transition-state theory on rev-vdW-DF2//r²SCAN+rVV10 (no better than guessing on published processes) gives the initial uptake of dichlorobis(cyclopentadienyl)hafnium after the inhibitor bis(dimethylamino)dimethylsilane (100 Pa; a full layer wherever it stays) on bare W(110) as against amorphous SiO<sub>2</sub> with 4.1 × 10¹⁴ OH/cm² (precursor pressure of 10 Pa) (remark: this method missed its lab check on sticking probabilities; first steps on ideal surfaces, not a film's selectivity; one patch of a glass that a learned potential made; the reference surface relaxed to a lower form; the slab has a lower form; this approach missed its lab check on selectivity; uptake on SiO2 may be too high; uptake on W(110) may be too high) a log10 of the ratio of the uptake rate on W(110) to that on SiO<sub>2</sub> at 150 °C of 1.7 and a log10 of the ratio of the uptake rate on W(110) to that on SiO<sub>2</sub> at 250 °C of 1.6.